Simulation summary

When an ordered monolayer of the carboxylic acid C13H26O2 (R-COOH → RCOO* + ½ H2, R = dodecyl) on bare Al(111) (4.84 molecules per nm², 1 per cell) is calculated with r²SCAN+rVV10 on rev-vdW-DF2 geometries (remark: not checked against measurements), the work function of the uncoated surface is 4.21 eV. When an ordered monolayer of the carboxylic acid C12H22O2 (R-COOH → RCOO* + ½ H2, R = undec-10-enyl) on bare Cu(100) substrate (coverage 3.94 molecules nm⁻², 1 per surface cell) is calculated with optB88-vdW on rev-vdW-DF2 geometries (remark: not checked against measurements; noisy by about 0.05 eV), the work function of the uncoated surface is 4.87 eV.